According to r2SCAN meta-GGA, Ag1 Ca16 O32 Si7 in Cm (remark: the magnetic order is undecided) has a largest atomic moment of 0.67 μB, a magnetisation of 0.04 T and a lead of parallel spins over the best other order of 0.0 meV per magnetic atom. At the r2SCAN+rVV10 level, Ag2 Mg1 S4 Si1 in Pc (elements: metals) shows an energy of the cheapest swap of two unlike atoms of 0.33 eV. At the r2SCAN meta-GGA level, defect chalcopyrite HgGa2S4 in I-4 shows a magnetic moment of 0.00 μB per atom. At the HSE06 hybrid DFT level, potassium sodium erbium iodide (KNa₂ErI₆) in C2 (remark: 4f levels left out) shows a calculated least direct gap of 4.50 eV. At the r2SCAN meta-GGA level, a dilute Si solute in Zr₂GaC MAX phase shows a heat of solution of Si on C's site of 1.10 eV, a heat of solution of Si on C's site at saturation of 2.58 eV and a change of volume by one atom of Si on C's site of 13.7 Å³. At the r2SCAN meta-GGA level, manganese iron silicide (Mn₃FeSi₄) in R3 shows a formation energy of -0.32 eV per atom. At the r2SCAN+rVV10 level, scandium titanium phosphide (ScTiP) in P4/nmm shows a formation energy of -1.26 eV per atom. At the r2SCAN meta-GGA level, intermetallic Mn₂Fe₃Ga₃ in Pmmm shows a density of 7.80 g/cm³, an energy above competing phases of 48 meV/atom, a cohesive energy of 3.75 eV/atom and a states at Fermi level of 0.52 per eV per atom. According to r2SCAN meta-GGA, a neutral vacancy on the oxygen sublattice in rutile RuO₂ (μ_O at the O-rich limit) has a formation energy of 3.95 eV. At the r2SCAN+rVV10 level, F56 Hg1 I8 Xe7(1 0 0) surface in C2/m shows a surface energy of 0.24 J/m². At the r2SCAN meta-GGA level, B1 C7 Mo8 in Fm-3m (spin-restricted) shows a volume of 10.4 Å³ per atom. At the r2SCAN meta-GGA level, Th2Cu2Sn in P4/mbm shows a formation energy of -0.38 eV per atom.